DFT results

At the DFT (PBEsol) level, WO3 (P21/c) shows a unit-cell parameter c of 7.682 Å and a β angle of the conventional unit cell of 90.33 °.

According to MEAM (force field), a L10 iron platinum(110) slab (P4/mmm, tetragonal) (11.4 Å film) has a γ_surf of 2.8 J/m2.

According to DFT (PBEsol), orthorhombic O4 Ti1 V1 (Cmmm, orthorhombic) has a density of states N(E) averaged over approximately E_F ± 0.4 eV of 0.433 states/eV per atom, an electron spin polarization in an energy window around E_F of 86.33 % and a maximum spin magnetic moment on a single atom of 0.916 Bohr magnetons.

According to DFT (r2SCAN), a neutral O interstitial defect in tetragonal Pb2 Rh1 (I4/mcm, tetragonal) (24-atom cell, Rh-rich) (remark: doubtful: it includes the strain energy of another functional's geometry) has a formation energy of -1.3 eV.

According to DFT (PBEsol), a neutral As monovacancy in orthorhombic As1 Au1 Ca2 (Immm, orthorhombic) (under -3% of biaxial strain in the (110) plane (on the ordered crystal's own axes), 32-atom cell) has a computed electronic gap between occupied and empty levels of 0.000 eV.

At the GFN1-xTB (tight binding) level, monoclinic ordered Al0.75Ga0.25P0.5As0.5 (Pm, monoclinic) shows a cell volume per atom of 22 Å³/atom.

At the DFT (PBEsol) level, a neutral Hf antisite on the Zr site in orthorhombic ordered Hf0.5Zr0.5O2 (Pmn21, orthorhombic) (24-atom cell, from the pure elements) shows a formation energy of -0.4 eV.

According to DFT (LDA), the (110) surface of half-Heusler TiPtGe (F-43m) (4.2 Å film) has a conduction band minimum below the vacuum level of 4.5 eV.

At the DFT (PBE) level, Hg substituting for Li in rhombohedral lithium tin trichloride (R3c, rhombohedral) (1 in 6) shows an average distance from the impurity site to the 6 nearest atoms of 3.137 Å and a relative change in volume per atom of 9.717 %.

According to PET-OMAD-S (machine-learned potential), a rhombohedral silver(0001) slab (R-3m, rhombohedral) (14.2 Å film) has a γ_surf of 1.0 J/m2. Experiment gives Ag (Fm-3m) a mean surface energy of 1.12 J/m² (polycrystal).

At the SevenNet-0 (machine-learned potential) level, tetragonal O12 Pb1 Sn1 Sr4 Zr2 (P4/m, tetragonal) shows a formation energy of -2.6 eV/atom.

At the LAK level, orthorhombic ordered In0.5Ga0.5P0.5Sb0.5 (Pmm2, orthorhombic) shows a computed max. energy gap near E_F of 0.298 eV and a computed electronic gap between occupied and empty levels of 0.298 eV.